First-principles data

Within DD-PBE0, O at an interstitial site in low-density amorphous InGaZnO4, ρ = 4.75 g cm⁻³ (at a site where it rests at charge 0 as a peroxide ion, with O bonded to Zn at 1.96 Å, Ga at 2.13 Å, and O bonded to Zn at 2.02 Å, In at 2.16 Å) (remark: a learned potential made the glass; not checked against measurements, and a related check on crystals missed; a single hole may be bound too weakly; one site in one model) is found to have a transition level ε(0/-) measured down from the CBM of 1.63 eV, a transition level ε(-/2-) measured down from the CBM of 1.47 eV, an acceptor ionization energy (0/-) of 2.62 eV and a transition level ε(-/2-) measured from the VBM of 2.79 eV.